First-principles data

bare Mo(110), reaction benzotriazole → C6H5N3* (with its ring open), 1.12 nm² cell / r²SCAN+rVV10 (remark: not checked against measurements) / reaction energy (from the separated reactants to the adsorbed products): -4.96 eV
gaseous BMe2(NHiPr) / PBE0-D3(BJ) / B-C distance (centre to ligand): 1.583 Å / B-N distance (centre to ligand): 1.399 Å / intrinsic atomic orbital charge on the central B: 0.34 e / Bader charge on the central B: 2.06 e
clean (111) surface of rhodium in comparison with amorphous SiO<sub>2</sub> bearing 4.1 OH per square nanometer, initial uptake of HfCl4 with no inhibitor, gas-phase precursor at a pressure of 10 Pa / transition-state theory on optB88-vdW//r²SCAN+rVV10 (no better than guessing on published processes) (remark: r2SCAN+rVV10 missed its lab check on sticking probabilities; first steps on ideal surfaces, not a film's selectivity; one patch of a glass that a learned potential made; the limits are for a further step that takes 1 s or no time; the slab has a lower form; this approach missed its lab check on selectivity; uptake on Rh(111) may be too high) / lower limit of log10 of the uptake rate on Rh(111) over that on SiO2 (350 °C): -1.3 / upper limit of log10 of the uptake rate on Rh(111) over that on SiO2 (350 °C): 0.1
N replacing O, plus added H, near the interface of an amorphous HfO<sub>2</sub> layer on amorphous InGaZn<sub>4</sub>O<sub>7</sub>, in the amorphous InGaZn<sub>4</sub>O<sub>7</sub>, 2.7 Å away from interface 1 / HISS (remark: one site in one model; the passivant doesn't stay bonded at the defect; not checked against measurements) / binding energy (positive if bound) relative to a free H atom (charge +1 before and after): 3.90 eV
Cu<sub>2</sub>TiAl [Fm-3m] / LAK (remark: not checked against measurements) / product ρλ of resistivity and mean free path (constant mean free path): 11.5 ×10⁻¹⁶ Ω m²
the gas-phase reaction Al(N(CH3)2)2(dmap) → AlH(N(CH3)2)(dmap) + CH3NCH2, dmap: 1-dimethylamino-2-propoxide / ωB97M-V//PBE0-D3(BJ) (remark: this method missed its lab check on main-group barriers) / activation enthalpy at 298 K (one step): 212.4 kJ/mol
fluorine-covered α-cristobalite SiO<sub>2</sub>(101) at 4.9 F atoms/nm², etch step (*O)3SiF + CH3F(g) → (*O)2SiF2 + *OCH3 (CH3F breaking the Si-O back bond), simulation cell of 1.63 nm² / HSE06-D3(BJ)//r²SCAN+rVV10 (remark: r2SCAN+rVV10 missed its lab check on barriers) / activation barrier (from the adsorbed state): 2.92 eV / transition-state energy (relative to the separated reactants): 2.69 eV / reverse barrier: 2.43 eV / overall barrier (largest rise from any state to a later one): 2.92 eV
H2S adsorbed on hydroxylated MgO(111), with 13.1 bridging OH per nm², molecular adsorption, coverage 1.09 nm⁻² / ωB97M-V//r²SCAN+rVV10 (remark: not checked against measurements) / adsorption energy (negative if bound): -0.26 eV
two H atoms trapped in an O vacancy in low-density amorphous InGaZnO<sub>4</sub> (ρ = 5.53 g/cm³), averaged over sites / HSE06 (relaxed in HSE06) (remark: a learned potential made the glass; not checked against measurements) / lowest single-hop barrier (charge 0, from two H on metals to H2): 1.50 eV / lowest single-hop barrier (charge 0, from two H on metals to one H on metal and a hydroxyl): 1.65 eV
polar orthorhombic (Pca21) Hf0.25Zr0.75O2 with Sr on 3.12% of the cation sites and compensating vacancies on 1.56% of the O sites, stress-free, one quasi-random Zr24Hf7SrO63 cell / r2SCAN / mean static permittivity (at fixed strain): 25.1 / static permittivity along the long axis a (at fixed strain): 21.5 / static permittivity along b (at fixed strain): 26.5 / static permittivity along the polar axis c (at fixed strain): 27.1
gas-phase ion-pair formation e⁻ + SnMe3(NMe2) → SnMe2(NMe2)⁺ + CH3⁻ + e⁻ / ωB97M-V//ωB97X-D3(BJ) (remark: not checked against measurements) / thermochemical threshold energy at 0 K: 8.79 eV
otherwise chlorine-covered silicon (001)-(2×1) surface, reaction Si2H6(g) → Si2H5* + H* (dissociative adsorption) at the two atoms of one dimer (bare Si and bare Si), A = 2.36 nm² per surface cell / HSE06-D3(BJ)//r²SCAN+rVV10 (remark: r2SCAN+rVV10 missed its lab check on barriers) / activation barrier (from the adsorbed state): 0.24 eV / transition-state energy (relative to the separated reactants): -0.62 eV / reverse barrier: 1.97 eV